SiH3Cl on Si-terminated C54 TiSi2(111) with preadsorbed C6H6 (1.7 nm⁻²), surface cell area 1.82 nm²
functional: optB88-vdW//rev-vdW-DF2
remark: the same calculation in rev-vdW-DF2 missed its lab check on clean surfaces; a pose with a barely broken bond is lower; an adsorbed state may be short-lived
adsorption energy (negative if bound): -0.52 eV

Ir(Me-amd)(CO)2 adsorbed on Ir(111) precovered with 6.2 CH3 per nm², 1.61 nm² cell, Me-amd: N,N'-dimethylacetamidinate
functional: rev-vdW-DF2
remark: this method missed its lab check on clean surfaces
adsorption energy (negative if bound): -1.79 eV
change in adsorption energy from the clean surface (positive if weaker): 1.60 eV

Zr(NEtMe)4 adsorbed on bare GaN(10-10), not dissociated, surface concentration 0.55E14 cm-2
functional: r2SCAN+rVV10
remark: not checked against measurements; partly dissociated, with a bond stretched by over 18%
adsorption energy (negative if bound): -4.70 eV

EtSH adsorbed on InP(100)-(2×2), ending in P dimers with one H each, not dissociated, surface concentration 0.72E14 cm-2
functional: HSE06-D3//r2SCAN+rVV10
remark: not checked against measurements
adsorption energy (negative if bound): -0.65 eV

SiH4* on Cl-precovered Ru(0001), 5.9 Cl nm⁻², surface cell area 1.02 nm²
functional: rev-vdW-DF2
remark: this method missed its lab check on clean surfaces; a pose with a barely broken bond is lower; an adsorbed state may be short-lived; only a state on top of the layer, and a chemisorbed one may have been missed; it may split as it lands
adsorption energy (negative if bound): -0.21 eV

Al(CH3)3 adsorbed on Al-terminated D023-ZrAl3(110)
functional: optB88-vdW//rev-vdW-DF2
remark: the same calculation in rev-vdW-DF2 missed its lab check; some starts fell apart, so it may be short-lived
adsorption energy (negative if bound): -1.17 eV
formation energy (against Al(s), CH4(g) and H2(g)): 0.65 eV

AlH(CH3)2 on Al/Sc-terminated Al3Sc(111) with 8.6 preadsorbed Br atoms/nm², surface cell area 1.16 nm²
functional: r2SCAN+rVV10//rev-vdW-DF2
remark: the same calculation in rev-vdW-DF2 missed its lab check on clean surfaces
adsorption energy (negative if bound): -0.93 eV

aniline adsorbed on fluorinated bixbyite Y2O3(111), with 9.3 F per nm², not dissociated, surface concentration 0.52E14 cm-2
functional: HSE06-D3//r2SCAN+rVV10
remark: not checked against measurements; one of several forms of this termination
adsorption energy (negative if bound): -1.23 eV

SiH3Cl(ads) on Si-terminated t-WSi2(112) (Br precoverage = 6.4 nm⁻²), surface cell area 1.24 nm²
functional: optB88-vdW//rev-vdW-DF2
remark: the same calculation in rev-vdW-DF2 missed its lab check on clean surfaces; the surface itself rearranges; the layer has a lower arrangement that the search missed
adsorption energy (negative if bound): -0.45 eV
change in adsorption energy from the clean surface (positive if weaker): -0.06 eV

SiH4 adsorbed on Si-terminated PtSi(011) (axes b < a < c) precovered with 6.3 Cl per nm², 1.58 nm² cell
functional: rev-vdW-DF2
remark: this method missed its lab check on clean surfaces
adsorption energy (negative if bound): -0.18 eV
change in adsorption energy from the clean surface (positive if weaker): 0.04 eV

Si(CH3)3(OCH(CH2N(CH3)2)(CH3)) adsorbed on Cu(111)
functional: r2SCAN+rVV10//rev-vdW-DF2
remark: the same calculation in rev-vdW-DF2 missed its lab check
adsorption energy (negative if bound): -1.25 eV
formation energy (against CH4(g), NH3(g), H2O(g), SiH4(g) and H2(g)): 3.75 eV

Al(CH3)2Cl adsorbed on Al-terminated θ-CuAl2(001) precovered with 2.2 Me-amd per nm², 1.83 nm² cell, Me-amd: N,N'-dimethylacetamidinate
functional: optB88-vdW//rev-vdW-DF2
remark: the same calculation in rev-vdW-DF2 missed its lab check on clean surfaces; the layer rearranges into a lower form than its reference
adsorption energy (negative if bound): -1.68 eV